DFT results

Ru_1 on Au(100); r2SCAN+rVV10; distance to the closest Au atom at the transition state for the easiest surface hop 2.55 Å; adatom height at the transition state of the easiest hop, relative to the clean surface's outermost atom 1.88 Å; Bader charge at the saddle point for the most favorable hop 0.44 e; abs(m_s) of the adatom from Hirshfeld partitioning, saddle point of the lowest-barrier hop 2.92 Bohr magnetons
isolated Cu adatom on a pseudomorphic Au monolayer on Ru(0001); r2SCAN+rVV10 (remark: the added element's arrangement is assumed); distance to the closest Au atom at the transition state for the easiest surface hop 2.48 Å; adatom height at the transition state of the easiest hop, relative to the clean surface's outermost atom 1.96 Å; Bader charge at the saddle point for the most favorable hop 0.30 e; abs(m_s) of the adatom from Hirshfeld partitioning, saddle point of the lowest-barrier hop 0.00 Bohr magnetons
isolated Mo adatom on a pseudomorphic Au monolayer on W(110); r2SCAN+rVV10 (remark: the added element's arrangement is assumed); d_min(adatom–Au) at the lowest-energy adsorption site 2.72 Å; adsorption height at the most stable site, measured from the clean surface's topmost atom 2.06 Å; Bader charge at the preferred adsorption site 0.65 e; magnitude of the Hirshfeld atomic spin population N↑ − N↓ of the adatom at the minimum-energy site 4.06 Bohr magnetons